Within r²SCAN+U, NaFe(SO4)2 [C2/m] is found to have an enthalpy of formation of -1.75 eV per atom.
Within r2SCAN meta-GGA, Ca2CdP2 [Cmc21] (at 600 K) is found to have a κL along a of 1.8 W m-1 K-1, a κ_lat (b axis) of 1.1 W m-1 K-1 and a lattice thermal conductivity along the c axis of 1.3 W m-1 K-1.
Within r2SCAN meta-GGA, GeSiON2 [P21, No. 4] (remark: signs depend on the cell's orientation) is found to have a piezo coefficient d34 of -2.1 pC/N and a piezo coefficient d36 of 1.7 pC/N.
Ba3Pb2B3O9Cl [C2221, No. 20] was studied in r2SCAN meta-GGA, where its static εr equals 14.7.